NbHCp2 adsorbed on Si-terminated NbSi2(10-12) | rev-vdW-DF2 | closest Nb(ads)–Si(surf) contact 2.60 Å | shortest bond between an Nb atom of the adsorbate and an Nb atom of the surface 3.41 Å | closest H(ads)–Nb(surf) contact 2.08 Å | r_max(Nb–C), adsorbate-internal bonds 2.43 Å | maximum C–C bond distance in the adsorbate 1.43 Å | adsorbate Nb–H bond length 1.88 Å